DFT results

a free-standing (101) film of 8 cation layers cut from polar orthorhombic (Pca21) Hf0.5Zr0.5O2, polar axis c, Hf and Zr in alternate planes, with 3 H2O taken up on each face and 1 × (H⁺ taken off on the positive face and H⁺ added on the negative face) per 37 Å² cell / r2SCAN+rVV10 (remark: not checked against measurements) / separation of cation layers 1 and 2 (layer 1 at the face with positive polarization charge): 1.641 Å / separation of cation layers 2 and 3 (layer 1 at the face with positive polarization charge): 1.907 Å / separation of cation layers 3 and 4 (layer 1 at the face with positive polarization charge): 1.780 Å / separation of cation layers 4 and 5 (layer 1 at the face with positive polarization charge): 1.828 Å / separation of cation layers 5 and 6 (layer 1 at the face with positive polarization charge): 1.804 Å / separation of cation layers 6 and 7 (layer 1 at the face with positive polarization charge): 1.841 Å
slab model of the monoclinic ZrO₂ (1̄11) surface (P21/c, free-standing, 5 cation layers), at -1.5% biaxial strain, bare / r2SCAN+rVV10 (remark: not checked against measurements) / cation interlayer distance d_1,2, counted from the surface and averaged over the two sides of the slab: 3.200 Å / cation interlayer distance d_2,3, counted from the surface and averaged over the two sides of the slab: 3.191 Å
a free-standing (111) film of 3 cation layers cut from polar orthorhombic (Pca21) HfO2, polar axis c, with 1 × (F⁻ added on the positive face and O replaced by F on the negative face) per 45 Å² cell / r2SCAN+rVV10 (remark: not checked against measurements) / separation of cation layers 1 and 2 (layer 1 at the face with positive polarization charge): 2.948 Å / separation of cation layers 2 and 3 (layer 1 at the face with positive polarization charge): 2.926 Å